First-principles data

| Crystal | System | Theory | Remark | Result |
|---|---|---|---|---|
| P substituting for Al at the Σ11 (113)[1-10] symmetric tilt grain boundary in L12 Al3Sc | substituting for Al on the boundary plane, one solute atom per 1.11 nm² | DFT (r2SCAN) | not checked against measurements | segregation energy relative to a substitutional site in bulk Al3Sc (negative = favorable segregation) -0.27 eV |
| P_Al at the Al3Sc(111)//Ru(0001) CSL interface | areal solute density 1/0.87 nm⁻², commensurate 3:13 surface cells, θ = 16.1°, ε(Ru) = 2.7%, 2.7% | DFT (PBEsol) | not checked against measurements; an idealized interface, with no sites tried inside the Ru | impurity segregation energy at the most favourable site with respect to a substitutional lattice site in bulk Al3Sc (negative = exothermic) -0.73 eV |
| Cu at the Al site in the (111)-oriented Al3Sc/TiN coincidence-lattice interface with Ti-terminated TiN | A = 0.87 nm² per solute, coincidence lattice of 1:4 surface meshes, azimuthal rotation 0°, TiN strained by -3.4% and -3.4% | DFT (r2SCAN) | not checked against measurements; an idealized interface, with no sites tried inside the TiN | impurity segregation energy at the most favourable site with respect to a substitutional lattice site in bulk Al3Sc (negative = exothermic) 0.21 eV |
| Sc in place of Al at the Al3Sc(111) / TaN(0001) (WC-type, N-terminated) coincidence interface | 0.87 nm² per antisite atom, 1:4 surface unit cells, rotation angle 0°, misfit strains of -1.6% and -1.6% taken up by TaN | RPBE | not checked against measurements; an idealized interface, with no sites tried inside the TaN | impurity segregation energy at the most favourable site with respect to a substitutional lattice site in bulk Al3Sc (negative = exothermic) -1.59 eV |
| P substituting for Al at the coincidence interface of Al3Sc(111) with two sheets of graphene | solute density one per 0.87 nm², 3:16 coincidence cell, 30° rotation, graphene strained by 1.8% and 1.8% | rev-vdW-DF2 | not checked against measurements; an idealized interface, with no sites tried inside the graphene | impurity segregation energy at the most favourable site with respect to a substitutional lattice site in bulk Al3Sc (negative = exothermic) -1.05 eV |
| atom of chlorine replacing aluminum at the coincidence interface joining the (111) face of Al3Sc to the (0001) face of titanium | 0.87 nm² of interface per solute atom, supercell with 1:4 surface cells, rotation angle 0°, in-plane strains in Ti of -1.6% and -1.6% | RPBE | not checked against measurements; an idealized interface, with no sites tried inside the Ti | impurity segregation energy at the most favourable site with respect to a substitutional lattice site in bulk Al3Sc (negative = exothermic) -1.00 eV |